Calculated properties

C<sub>2</sub>HfNb (P4/mmm); PET-MAD-S 1.6 (machine-learned potential); G<sub>Hill</sub> 177.7 GPa; Young's modulus (Voigt–Reuss–Hill average) 431.7 GPa; single-crystal elastic constant C11 489.3 GPa; single-crystal elastic constant C12 177.0 GPa; single-crystal elastic constant C13 88.81 GPa; single-crystal elastic constant C33 580.9 GPa
Sn2LaTaO6 (R-3); MACE-MPA-0+D3(BJ) (machine-learned potential); G<sub>Hill</sub> 15.84 GPa; Young's modulus (Voigt–Reuss–Hill average) 44.55 GPa; single-crystal elastic constant C11 120.9 GPa; single-crystal elastic constant C12 109.4 GPa; single-crystal elastic constant C13 39.80 GPa; single-crystal elastic constant C33 113.4 GPa
BRu<sub>6</sub>Si<sub>2</sub> (P-62m); SevenNet-0 (machine-learned potential); G<sub>Hill</sub> 16.85 GPa; Young's modulus (Voigt–Reuss–Hill average) 49.24 GPa; single-crystal elastic constant C11 202.0 GPa; single-crystal elastic constant C12 199.4 GPa; single-crystal elastic constant C13 230.0 GPa; single-crystal elastic constant C33 368.8 GPa
ordered Cd<sub>0.5</sub>Zn<sub>0.5</sub>Se (R3m); PBEsol+D3; G<sub>Hill</sub> 16.61 GPa; Young's modulus (Voigt–Reuss–Hill average) 45.83 GPa; single-crystal elastic constant C11 89.06 GPa; single-crystal elastic constant C12 49.87 GPa; single-crystal elastic constant C13 47.61 GPa